Computed values

| Crystal | Space group | System | Functional | Remark | Result |
|---|---|---|---|---|---|
| Nb3Se4(0001) surface | No. 176 | 3.4 Å film | PET-OMat-S (machine-learned potential) | - | surface energy per unit area 0.54 J/m^2 |
| ilmenite-type magnesium metagermanate | - | substitutional copper on the magnesium site (Cu_Mg), 1 in 8 | PBEsol | - | cell spin magnetic moment 1 μ_B; highest spin moment of any atom 0.628 μ_B |
| AgCd2GaO4(100) surface | No. 121 | 12.8 Å film | HSE06 | - | calculated lowest direct bandgap 1.430 eV |
| Mn2ZrWO8 | Cmmm | - | SevenNet-0 (machine-learned potential) | not the ground state | arithmetic mean of the Voigt and Reuss shear moduli 57.28 GPa; VRH Young's modulus 151.4 GPa; Poisson's ratio (Hill) 0.322; polycrystalline longitudinal sound velocity 6.096 km s⁻¹; S-wave velocity of the polycrystalline material 3.125 km s⁻¹; Debye temperature ΘD from the average sound velocity 453.9 K |